{"formula": "Cl_O in a-Ga2O3", "case": "charge +1, as a chloride ion, with Cl bonded to Ga at 2.17 Å, Ga at 2.27 Å, Ga at 2.42 Å", "xc": "r²SCAN", "remark": "a learned potential made the glass", "highest harmonic LVM wavenumber of the defect in a rigid host [cm-1]": 398, "Bader charge of that Cl [e]": -0.61}
{"formula": "β-Si3N4(0001) slab carrying 6.0 OH and 6.0 NH surface groups per nm²", "case": "reaction O-H* + Hf(NEtMe)4 → O-Hf(NEtMe)3* + HNEtMe (Hf(NEtMe)4 = tetrakis(ethylmethylamido)hafnium), 1.50 nm² surface unit cell", "xc": "rev-vdW-DF2//r2SCAN+rVV10", "remark": "not checked against measurements; the slab has a lower form", "ΔE_r for forming the adsorbed products from the non-interacting reactants [eV]": -1.53, "overall reaction energy, separated reactants to separated products [eV]": -1.50, "desorption energy of the gaseous by-product [eV]": 0.02}
{"formula": "HCl + SiF(OSiH3)3 reaction yielding SiFCl(OSiH3)2 + SiH3(OH) in water", "case": "1 M in pure H2O, no dissociation, no explicit solvent waters", "xc": "r2SCAN-D4/SMD//B3LYP-D4", "remark": "checked against only a few measurements", "reaction free energy at 25 °C [kJ mol⁻¹]": 21.6}
{"formula": "decomposition of CH3CH2OH* to CH2CH2OH* + H* on the (0001) surface of ruthenium precovered with ethylbenzene at 1.3 molecules per square nanometer", "case": "1.59 nm² cell, PhEt: ethylbenzene", "xc": "harmonic transition-state theory on r2SCAN+rVV10//rev-vdW-DF2", "remark": "the same calculation in rev-vdW-DF2 missed its lab check on clean surfaces' barriers; any barrier to entering the layer is left out", "log10 of the probability of reaction per impinging gas molecule at 300 °C, provided the layer does not block it": -2.7}
{"formula": "otherwise H-covered Si(001)-2×1", "case": "band of the scissor of SiH2 bonded to Ge and Si (one mode per cell) at the reacting site after the step Si2H6(g) → Si2H5* + H* (at the two atoms of one dimer (bare Si and bare Ge)), 2.4 nm² cell", "xc": "r2SCAN+rVV10", "remark": "the product may have lower forms", "relative weight of the specified vibration in the band [%]": 79}
{"formula": "hydroxylated (101) surface of α-cristobalite SiO2, 4.9 OH nm⁻², all single silanols", "case": "reaction O-SiMe2(NMe2)* + H2O → O-SiMe(NMe2)(OH)* + CH4 (co-reactant's ligand exchange; following O-H* + SiMe2(NMe2)2 → O-SiMe2(NMe2)* + HNMe2; the grafted Si is bonded to one O of the surface), surface cell area 1.63 nm²", "xc": "ωB97M-V//r2SCAN+rVV10", "remark": "r2SCAN+rVV10 missed its lab check on barriers; a higher saddle may lie on the way", "transition-state energy relative to the adsorbed state [eV]": 2.44, "E_TS relative to separated reactants [eV]": 1.75, "E_a,rev (from adsorbed products) [eV]": 3.03}
{"formula": "α-Al2O3", "sg": "R-3c", "case": "interstitial O, charge +2, spin 1, about C1 symmetry, nucleus: O with 4 Al at 1.91 to 2.18 Å and 1 O at 2.11 Å, 2.11 Å from the atom with the most spin", "xc": "HSE", "remark": "a lower, rearranged state exists; the ground state is unsure", "p-orbital spin population in the atom's PAW sphere [electrons]": 0.534}
{"formula": "splitting of Ti(NH3)I2* into TiI2* + NH3* on the mixed nitrogen/titanium-terminated TiN(100) surface", "xc": "harmonic transition-state theory on r2SCAN+rVV10//rev-vdW-DF2", "remark": "the same calculation in rev-vdW-DF2 missed its lab check on barriers", "log10 k_fwd (s⁻¹) at 200 °C": 11.7, "log10 k_fwd (s⁻¹) at 300 °C": 11.8, "log10 k_fwd (s⁻¹) at 400 °C": 11.9, "base-10 logarithm of the per-site reverse rate constant in s⁻¹ at 300 °C and unit coverages": 12.7}
{"formula": "bare molybdenum(110)", "case": "reaction [CH3O3S]* + Mo(CO)6 → [CH3O3S]Mo(CO)5* + CO at a full inhibitor layer of methanesulfonic acid (bound by MeSO3H → CH3SO3* + ½ H2; 5.9 per nm²), 1.54 nm² surface unit cell", "xc": "r2SCAN+rVV10", "remark": "not checked against measurements", "E_TS relative to the separated reactants [eV]": 0.94, "ΔE‡ (from the adsorbed state) [eV]": 1.43, "ΔE_r for forming the adsorbed products from the non-interacting reactants [eV]": 0.17, "overall reaction energy, separated reactants to separated products [eV]": 0.32}
{"formula": "Si0.5Ge0.5(100)-(2×1), one H on each dimer atom, with 3.3 H nm⁻² subsequently substituted by I", "case": "reaction H(surface) + 1/2 I2(g) → I(surface) + 1/2 H2(g), surface unit cell of 1.23 nm²", "xc": "rev-vdW-DF2//r2SCAN+rVV10", "remark": "r2SCAN+rVV10 missed its lab check on metals; one random arrangement of the alloy", "average ΔE of reaction over the coverage range from zero to the present coverage [eV]": -1.02}
{"formula": "clean (111) surface of Rh", "case": "reaction NMe2* → MeN=CH2* + H* (ligand's decomposition on a metal; following HNMe2 → NMe2* + H), surface cell area 0.99 nm²", "xc": "r2SCAN+rVV10", "remark": "r2SCAN+rVV10's magnetism here may be an artefact", "Bader atomic charge Q(C) of the reacting atom in the transition-state structure [e]": 0.24, "Bader atomic charge Q(N) of the reacting atom in the transition-state structure [e]": -0.97, "Bader atomic charge Q(H) of the reacting atom in the transition-state structure [e]": 0.05}
{"formula": "initially bare C-type (bixbyite) In2O3(111) after HCl adsorption to a surface coverage of 5.1 per square nanometer", "case": "removal of one surface atom as H2O(g), surface unit cell of 1.78 nm²", "xc": "HSE06//r2SCAN+rVV10", "remark": "not checked against measurements; a rebuilt layer, which a real surface needn't reach; an upper bound", "removal energy at the easiest site found, with any ligands taken from the surface [eV]": 0.72}
{"formula": "an isolated pair of neutral Ar and Rh atoms", "case": "lowest electronic state found, positive if the Rh end is positive", "xc": "scalar-relativistic r2SCAN", "μ(R = 2 Å) [D]": 0.05, "μ(R = 2.2 Å) [D]": -0.36, "μ(R = 2.4 Å) [D]": -0.75, "μ(R = 2.6 Å) [D]": -1.86, "μ(R = 2.8 Å) [D]": -1.44, "μ(R = 3 Å) [D]": -1.07}
{"formula": "gas-phase InBr3⁺ production via e⁻ + InBr3(C2H4) → InBr3⁺ + C2H4 + 2e⁻", "xc": "r2SCAN-D4//ωB97X-D3(BJ)", "remark": "not checked against measurements", "thermodynamic threshold (T = 0 K) [eV]": 10.53}
{"formula": "gaseous HONO⁺", "case": "doublet, cation of: nitrous acid", "xc": "ωB97X-D3(BJ)", "energy of zero-point vibrations [eV]": 0.572}
{"formula": "gaseous trimethoxy(phenyl)silane (SiPh(OMe)3)", "case": "C atom (bonded to 2 C and Si), single molecule in vacuum", "xc": "r2SCAN ΔSCF on r2SCAN+rVV10 geometries", "C 1s BE (vs. E_vac, one-point calibration to experiment) [eV]": 289.61, "C 1s CLS relative to C coordinated to 4 H in an isolated CH4 molecule [eV]": -1.24, "initial-state term of ΔE_B(C 1s) relative to C attached to 4 H in CH4 gas [eV]": 0.44, "screening contribution to the C 1s binding energy shift with respect to C bound to 4 H atoms in gaseous CH4 [eV]": -1.68}
{"formula": "beta-AlNi", "case": "niobium atom occupying a nickel lattice site", "xc": "RPBE", "remark": "not checked against measurements", "isotropic elastic dipole (positive for lattice expansion) [eV]": 11.4}
{"formula": "the second transition state in the aqueous cleavage of the Ge-O bond of Ge(OH)2F-OSiH3 (a cluster model of SiGe's oxide) by HF with H3O⁺", "case": "3 further explicit waters, etchant at 1 mol/L, its parts already together, associative path; at this point: H transfer", "xc": "ωB97M-V/SMD//B3LYP-D4", "Ge-O Wiberg bond order (bond to the leaving group)": 0.69, "IAO charge on the central Ge atom [e]": 1.84, "IAO charge on the leaving O [e]": -0.96}
{"formula": "low-density a-InGaZnO4 (ρ = 5.53 g/cm³)", "case": "O atom (bonded to 1 In, 2 Ga and 1 Zn; 2.67 Å from the defect) at an O vacancy (charge +2; the missing O was bonded to 2 In and 2 Ga; nearest metals In at 2.3 Å, Ga at 2.5 Å, In at 2.6 Å, Ga at 3.0 Å and Ga at 3.3 Å)", "xc": "r²SCAN", "remark": "such values missed their lab check; a learned potential made the glass", "¹⁷O C_Q [MHz]": 2.37, "asymmetry parameter of the nuclear quadrupole interaction": 0.84}
{"formula": "amorphous Ga-Zn oxide (Ga:Zn = 1:5)", "case": "Zn atom (neighbours O at 1.92, 1.96 and 1.98 Å; nearest metal Zn at 2.64 Å; 2.08 Å from the defect) at an O vacancy (charge +1; the missing O was bonded to 4 Zn; nearest metals Zn at 1.7 Å, Zn at 1.9 Å, Zn at 2.1 Å, Zn at 2.5 Å and Zn at 3.4 Å)", "xc": "HSE06 on r2SCAN geometries", "remark": "a learned potential made the glass; this form is never the stable one in HSE06", "local s spin magnetization inside the PAW sphere [electrons]": 0.033, "p-orbital spin population in the atom's PAW sphere [electrons]": 0.047, "net spin of d character in the atom's projector augmented-wave sphere [electrons]": 0.009}
{"formula": "gaseous Ta(OMe)3", "case": "name: trimethoxotantalum", "xc": "ωB97M-V//ωB97X-D3(BJ)", "energy change on structural relaxation of the cation after vertical ionization [eV]": -0.14}
{"formula": "GaSb", "sg": "F-43m, #216", "case": "slip by 1/6[11-2] on the (111) plane, glide set, on the plane adjacent to a pre-existing intrinsic stacking fault, as in twinning", "xc": "LDA on r2SCAN geometries", "remark": "not checked against measurements", "unstable stacking fault energy γ_usf relative to the perfect crystal, relaxed only along the fault normal [mJ/m²]": 1130, "GSFE at full slip relative to the perfect crystal, out-of-plane relaxation only [mJ/m²]": 45.9}
{"formula": "gas-phase reaction AsH2(NMe2) → AsH3 + MeN=CH2", "xc": "ωB97M(2)//PBE0-D3(BJ)", "remark": "not checked against measurements", "ΔH‡_298K for a single step [kJ mol⁻¹]": 341.2}
{"formula": "MFM capacitor at 0 V (ferroelectric: tetragonal P4mm KNbO3 (001), both electrodes: Pd (001))", "case": "17 cation planes thick, ending in KO, fcc Pd strained to fit the film, abrupt single-domain model", "xc": "LDA on r2SCAN+rVV10 geometries", "remark": "not checked against measurements; a band edge may be pinned at the Fermi level", "through-thickness electric field in the film (positive along P, negative against it) [MV/cm]": -2.1}
{"formula": "gaseous CoBr3", "case": "name: cobalt tribromide", "xc": "ωB97X-D3(BJ)", "Hirshfeld charge on Co [e]": 0.31, "Hirshfeld charge q(Br) per atom [e]": -0.10, "Hirshfeld spin population on the Co atom": 2.84, "integrated spin density on each Br atom (Hirshfeld partitioning)": 0.39}
{"formula": "2H-WS2 (P63/mmc) with N on 1.56% of the S sites (5.7×10²⁰ cm⁻³)", "case": "bulk layered crystal, periodic array of neutral dopants, at the undoped r2SCAN+rVV10 lattice, site symmetry 3m", "xc": "r2SCAN+rVV10", "remark": "not checked against measurements", "mean radius R_1 of the first coordination shell of N [Å]": 2.020, "N displacement from the substitutional site [Å]": 0.56, "avg. NN bond length of the replaced host atom (undoped) [Å]": 2.409}
{"formula": "ferroelectric LiTaO3", "sg": "R3c", "case": "interstitial H", "xc": "r2SCAN with HSE06 band edges", "remark": "a lower state may be missing; the host's gap is unsure", "(+/-) charge transition level above the VBM [eV]": 4.57, "(+/-) charge transition level below the CBM [eV]": 0.86}
{"formula": "monoclinic ZrO2", "sg": "P21/c, #14", "case": "missing zirconium atom, spin magnetic moments of 1 and 0 μB in charge states -1 and -2, respectively, metastable in charge state -1", "xc": "HISS", "remark": "one charge is never the lowest (negative U)", "ΔQ (-1/-2) [amu^½ Å]": 3.68, "largest single-atom relaxation between charge states -1 and -2 [Å]": 0.42}
{"formula": "NiSi", "sg": "Pnma, #62", "case": "missing silicon atom", "xc": "RPBE", "remark": "the same calculation in r2SCAN missed its lab check on diffusion in compounds", "effective formation energy at 300 °C and exact stoichiometry [eV]": 1.26}
{"formula": "polar orthorhombic (Pca21) ZrO2 with Ta on 12.5% of the cation sites and N on 6.25% of the anion sites", "case": "unstressed, disorder represented by a single Zr28Ta4O60N4 quasirandom cell", "xc": "LDA", "remark": "not checked against measurements", "mean electronic dielectric constant": 5.88}
{"formula": "aqueous half-reaction [MoCl(OH)4(H2O)]⁻ + H⁺ + e⁻ ⇌ [MoCl(OH)3(H2O)2]⁻", "xc": "LC-ωPBE-D3(BJ)/SMD//B3LYP-D4 with no outer waters", "remark": "the same calculation in ωB97M-V/SMD missed its lab check; the method's mean absolute error on like measurements is 0.44 V; a structure keeps a stray imaginary mode", "standard reduction potential vs. SHE [V]": -0.40}
{"formula": "the gas-phase reaction Si(NHiPr)(NMe2)3 → Si(NH2)(NMe2)3 + propene", "xc": "PBE0-D3(BJ)", "absolute wavenumber of the transition state's imaginary normal mode [cm-1]": 549, "r‡(C···H), breaking [Å]": 1.816, "r‡(N···C), breaking [Å]": 1.578, "r‡(N···H), forming [Å]": 1.099}